Simulation summary

- intermetallic La2MgTiAl2 (C2/m): r²SCAN formation energy -0.3 eV atom⁻¹
- cesium lead indium oxide CsPb2InO6 (Immm): r²SCAN+rVV10 elastic shear modulus 20 GPa, Young's modulus E 52 GPa